Si₄GeC₃ (space group Cm) was studied in PET-MAD-S 1.6 (machine-learned potential), where its highest zone-center phonon frequency of the computed cell equals 803.4 1/cm and its enthalpy of mixing ΔH_mix from the C2/m end members SiGe and SiC equals 97.22 meV atom⁻¹. Within hybrid DFT (HSE06), LiBa₂CuO₄ (space group P4/mmm) is found to have a highest zone-center phonon frequency of the computed cell of 562.6 1/cm. MoO2F2 (space group Pmc21) was studied in rVV10, where its highest zone-center phonon frequency of the computed cell equals 976.8 1/cm. Within PET-MAD-S 1.6 (machine-learned potential), Fr₂LuAgI₃Br₃ (space group Fmm2) is found to have a highest zone-center phonon frequency of the computed cell of 161.0 1/cm.